Within r2SCAN on HSE06 geometries, Os on C's site in C (Fd-3m) (charge +1, spin 1/2, about D2d symmetry, nucleus: C with 3 C at 1.51 to 1.52 Å and 1 Os at 1.83 Å, 1.83 Å from the atom with the most spin, mean of 4 alike) (remark: another electronic state than HSE06's; in a test radical the isotropic part was over 25% off the all-electron value) is found to have an isotropic HFCC for ¹³C of -11.5 MHz and a dipolar ¹³C hyperfine coupling constant T (A∥ = a_iso + 2T) of -1.13 MHz.
Within r2SCAN on HSE06 geometries, silicon-site calcium in 4H-SiC (4H polytype, charge +1, spin 3/2, on the quasi-cubic site of Si, about Cs symmetry, nucleus: C with 4 Si at 1.88 to 1.89 Å, 2.86 Å from the atom with the most spin, mean of 2 alike) (remark: a state with opposed spins is lower; the ground state is unsure; in a test radical the isotropic part was over 25% off the all-electron value) is found to have an isotropic HFCC for ¹³C of 5.82 MHz and a dipolar ¹³C hyperfine coupling constant T (A∥ = a_iso + 2T) of 2.15 MHz.